DFT results

tetragonal (P42/nmc) HfO2 with Ge on 25% of the cation sites, stress-free, one quasi-random Hf24Ge8O64 cell by r2SCAN+rVV10 (remark: this method missed its lab check; the monoclinic phase is strongly distorted; the tetragonal cell is distorted, and is tetragonal only on average) => ΔE vs. monoclinic (P2_1/c) 3.2 meV per formula unit
Nd-doped tetragonal (P42/nmc) ZrO$_{2}$ with Nd on 18.8% of cation sites and compensating vacancies on 4.69% of O sites, stress-free, Zr$_{26}$Nd$_{6}$O$_{61}$ SQS supercell, one configuration by GGA-PBEsol (remark: the same calculation in r2SCAN+rVV10 missed its lab check; the tetragonal cell is distorted, and is tetragonal only on average; nearer to cubic than to tetragonal) => ΔE vs. monoclinic (P2_1/c) -78.4 meV per formula unit
tetragonal (P42/nmc) ZrO$_{2}$ doped with 12.5 cation% Si clustered on neighboring cation sites, Zr$_{28}$Si$_{4}$O$_{64}$ supercell, cell shape and volume relaxed to zero stress by r2SCAN+rVV10 (remark: this method missed its lab check; the monoclinic phase is strongly distorted; the tetragonal cell is distorted, and is tetragonal only on average) => ΔE vs. monoclinic (P2_1/c) -42.6 meV per formula unit
tetragonal (P42/nmc) ZrO2 with Ge on 18.8% of the cation sites, stress-free, one quasi-random Zr26Ge6O64 cell by r²SCAN (remark: the same calculation in r2SCAN+rVV10 missed its lab check; the monoclinic phase is strongly distorted) => ΔE vs. monoclinic (P2_1/c) -7.4 meV per formula unit